Calculated properties

According to DFT-HSE06, NaFe2BiO6 (R3) (spins ferromagnetic) has a max. atomic spin moment ms of 3.985 Bohr magnetons.
At the DFT-PBEsol level, ordered W0.75Mo0.25O3 (I4mm) (-1.2% uniaxial deformation along [100]) shows a volume of 13.8 Å3/atom.
According to rVV10, Ti3S4Te2 (C2/m) has a N(E) within ~0.2 eV of EF of 0.328 states/eV per atom.
At the DFT-r2SCAN level, SrNiGa2 (Cmcm) shows a theoretical density of 5.829 g cm⁻³, a mean NN distance of 2.625 Å, an a-axis length of 4.391 Å, a b-axis length of 17.03 Å, a lattice parameter c of 4.356 Å and an average first-shell bond length around the Ga site of 2.499 Å.